Calculated properties

DFT-r2SCAN run on TaSiC2 (P1) finished: lattice constant a = 3.252 Å, lattice constant b = 5.759 Å, lattice constant c = 5.931 Å, density = 8.239 g/cm³, mean distance to the nearest neighbour = 1.932 Å, mean distance from Ta to its 5 nearest neighbours = 2.182 Å
DFT-r2SCAN run on scheelite zirconium germanate, vanadium dopant on a germanium site, 1 in 8 finished: substitution energy = -2.15 eV
r2SCAN+SOC run on La2CuO4 (Cmce), K substituting for La, 1 in 8 (remark: doubtful: it includes the strain energy of another functional's geometry) finished: substitution energy = 5.51 eV
TM run on Pt3Ru3MoTa (P-6m2, hexagonal) finished: density of states within about 0.4 eV of the Fermi level = 0.617 states/eV per atom
TM run on Ir2Mo, (001)-cut slab, about 11 Å thick ({0001} on the underlying hexagonal axes), with Rh for the outermost Ir finished: calculated band gap = 0.00 eV
DFT-r2SCAN run on InAuNiRh (F-43m, cubic), Ga_Au center, 1 in 8 finished: density of states within about 0.4 eV of the Fermi level = 0.496 states/eV per atom
DFT-r2SCAN run on Co4WTi5(110) surface (P4/mmm, tetragonal), 6.4 Å film finished: mean distance to the nearest neighbour = 2.492 Å, distance between the film's outermost nuclei = 4.442 Å, shortest distance between two atoms = 2.368 Å
B3LYP run on KTaO3 (potassium tantalum oxide) (R-3, rhombohedral), neutral V_K center, 40-atom cell (remark: doubtful: the moment doesn't fit the electron count, so bands are partly filled on this k-mesh) finished: calculated widest gap near the Fermi level = 5.761 eV, calculated gap between filled and empty levels = 0.000 eV, net spin moment of the cell = 0.750 μB, largest spin moment on one atom = 0.061 μB [lab value: undoped KTaO3 (perovskite): band gap = 3.5 eV (indirect)]